DFT results

An O atom (bonded to 1 In, 2 Ga and 1 Zn; 3.08 Å from the defect) at interstitial H (charge -1; as H on metal; nearest metals Ga at 1.6 Å, Zn at 3.0 Å, In at 3.0 Å, Zn at 3.1 Å and Ga at 3.2 Å) in amorphous InGaZnO4 (cooled at 270 K/ps) was studied in HSE06 on r2SCAN geometries (remark: such values missed their lab check; a learned potential made the glass; usually not the lowest form at this charge; includes a lasting rearrangement of the glass), where its ¹⁷O C_Q equals -3.79 MHz.